| compound | symmetry | system | functional | remark | result |
|---|---|---|---|---|---|
| indium sulfide (InS) | - | 2D form, uniaxial strain of +1.5% in the sheet plane, transverse to the shortest primitive vector, no Poisson relaxation | TPSS | doubtful | mh* (harmonic average over directions) 3.281 m₀ |
| Ca2NbSnO6 | I4/m | - | GGA-PBEsol | - | heat of formation -2.55 eV per atom |
| vanadium aluminum oxide (VAlO3) | R32 | - | GGA-PBEsol | - | heat of formation -2.69 eV per atom |
| C4Si3Ti | P3m1 | P = 1.5 GPa | GGA-PBEsol | - | volume per atom 10.8 Å3/atom |
| Ba2CsI2P | P-6m2 | in the unit cell of CsBa2PBr2 | LDA | - | calculated band gap Eg 0.83 eV |
| NbTi3Si4 | Pmmm | - | optB88-vdW | - | DOS within ~0.2 eV of EF 0.583 states/eV per atom |
| Ga2GeTe4 | I-4m2 | in the unit cell of GeSc2Te4 | PET-MAD-S 1.6 (machine-learned potential) | - | min. optical phonon freq. at Γ (imag. as negative) -94.18 1/cm |
| Si3P4 | P63/m | - | GGA-PBE | - | unit-cell edge length a 9.784 Å; c 3.677 Å; ρ 2.268 g/cm3; average nearest-neighbor distance 2.254 Å; minimum distance from Si to its nearest neighbors 2.249 Å; longest center-to-vertex distance in the Si coordination polyhedron 2.262 Å |